DFT results

Crystal; Space group; System; Theory; Remark; Result
C1 N27 Sc27; I4mm; -; r2SCAN; -; "density 4.25 g/cm³; cohesive energy 6.52 eV/atom; states at Fermi level 0.087 per eV per atom"
Bi1 In2 Te1 (0001); P-3m1; -; RPBE; on (0001), C nearest to Te, O to In and Te; energy of CO2's fragments side by side in RPBE 2.56 eV
Ag3 Li1 Pd1; I4mm; -; r2SCAN+rVV10; -; volume 15.4 Å³ per atom
Cu1 Nb1 O3; C2/m; -; r2SCAN+U; -; formation energy -2.25 eV per atom
Ga1 Ni1 O3; P-1; neutral O vacancy; r2SCAN; -; change of the net moment by a vacancy 0.00 μB
YC; C2/m; -; r2SCAN; -; calculated band gap 0.00 eV
GaPO4; C2221; (011) surface; r2SCAN; -; ionization energy 8.23 eV
N3 Sc2 Ti1; I4/mmm; -; r2SCAN+rVV10; -; "density 4.70 g/cm³; energy above competing phases 23 meV/atom; cohesive energy 6.78 eV/atom; states at Fermi level 0.22 per eV per atom"
Au4 Cu15 Ge1 (113); P4/mmm; -; r2SCAN; -; surface energy 1.38 J/m²
ordered Ba0.125Sr0.875Ta4O11; P312; -; r2SCAN; -; "density 7.84 g/cm³; energy above competing phases 1 meV/atom; cohesive energy 7.27 eV/atom"
In1 La3 O6; Cmc21; -; r2SCAN+rVV10; -; "density 6.40 g/cm³; energy above competing phases 42 meV/atom; cohesive energy 6.50 eV/atom"
SrGaSn; P63/mmc; (10-12) surface; r2SCAN; -; surface energy 0.78 J/m²
chalcopyrite ZnSnP2 (112); I-42d; -; r2SCAN; may be polar; surface energy 1.01 J/m²
Ca1 F2; Fm-3m; -; r2SCAN; -; magnetic moment 0.00 μB per atom
La7 O48 Sb8 Ti8 Y1 (10-11); P312; -; r2SCAN; -; surface energy 0.98 J/m²
Be2GeSiP4; I-4; start: r²SCAN; G₀W₀@r2SCAN; -; "least direct gap by G0W0 from r2SCAN 2.14 eV; excess of the least direct gap over the band gap by G0W0 from r2SCAN 0.32 eV"